crystal  symmetry  case  method  remark  result
InGaAs2  -  recoiling Ga atom, CuAu-ordered zinc blende structure, bonded to 4 As, 144-atom cell at 0 K, kicked about 3° off [100], 51° from pointing at a bonded neighbour, on a line that passes 1.9 Å from the As atom 4.5 Å ahead  r²SCAN molecular dynamics  not checked against measurements  excess energy of the relaxed damaged cell over the undamaged cell following a recoil of 17.2 eV 4.74 eV
AlF3  -  aluminum recoil atom, α-AlF3, 6 F neighbours, 176-atom supercell at 0 K, PKA direction [-0.28 1 -0.72 -0.28], 24° from the closest bond direction, impact parameter 0.8 Å with the F atom 1.6 Å ahead, single trajectory at E_PKA = 74 eV  RPBE on r²SCAN geometries  not checked against measurements  stored energy E_stored of the displacement damage after structural relaxation 12.49 eV
GaP  F-43m  recoiling Ga atom, bonded to 4 P, 144-atom cell at 0 K, kicked about 3° off [100], 53° from pointing at a bonded neighbour, on a line that passes 1.8 Å from the P atom 4.2 Å ahead  r²SCAN molecular dynamics  not checked against measurements  excess energy of the relaxed damaged cell over the undamaged cell following a recoil of 18.8 eV 6.95 eV; excess energy of the relaxed damaged cell over the undamaged cell following a recoil of 20.6 eV 6.95 eV
GaN  P6_3mc  nitrogen recoil atom, hexagonal wurtzite lattice, struck atom bound to 4 gallium atoms, cell of 192 atoms at 0 K, a single 15.7 eV recoil in the [0.45 -1 0.55 0.56] direction, 32° from heading straight for a bonded atom, initial line of flight missing the gallium atom 1.6 Å ahead by 1.0 Å  RPBE on r²SCAN geometries  not checked against measurements  stored energy E_stored of the displacement damage after structural relaxation 6.96 eV